Calculated properties

According to TM, C substituting for P in HfFeP (Pnma) (1 in 8) has a D(E) averaged from about 0.4 eV below to about 0.4 eV above EF of 0.668 states/eV per atom.